antipolar Pbca ZrO₂ (100) slab in vacuum (6 cation layers), atomic oxygen chemisorbed as peroxide, 2 per side in each 27 Å² surface cell, axes of the 10.1 × 5.3 × 5.1 Å cell | r2SCAN+rVV10 (remark: not checked against measurements) | bulk-referenced out-of-plane strain between cation planes 1 and 2 (labeled from the surface, two-face average): 1.7 % | bulk-referenced out-of-plane strain between cation planes 2 and 3 (labeled from the surface, two-face average): -0.1 % | bulk-referenced out-of-plane strain between cation planes 3 and 4 (labeled from the surface, two-face average): 0.2 %
a free-standing (110) film of 6 cation layers cut from polar orthorhombic (Pca21) HfO2, polar axis c, bare | r2SCAN+rVV10 (remark: this method missed its lab check) | bulk-referenced out-of-plane strain between cation planes 1 and 2 (labeled from the surface, two-face average): -18.5 % | bulk-referenced out-of-plane strain between cation planes 2 and 3 (labeled from the surface, two-face average): 9.3 % | bulk-referenced out-of-plane strain between cation planes 3 and 4 (labeled from the surface, two-face average): -9.5 %
substrate-free Hf₀.₅Zr₀.₅O₂ film 6 cation layers thick, cut parallel to the (001) plane of the tetragonal P42/nmc crystal, 3.6 × 3.6 × 5.2 Å cell setting, Hf/Zr ordered in alternate layers, 1 O removed per 26 Å² of each surface and 2 Cl added per atom removed | r2SCAN+rVV10 (remark: not checked against measurements; the film left that phase as it relaxed, and what it became depends on the search) | bulk-referenced out-of-plane strain between cation planes 1 and 2 (labeled from the surface, two-face average): -5.3 % | bulk-referenced out-of-plane strain between cation planes 2 and 3 (labeled from the surface, two-face average): 0.1 % | bulk-referenced out-of-plane strain between cation planes 3 and 4 (labeled from the surface, two-face average): 0.2 %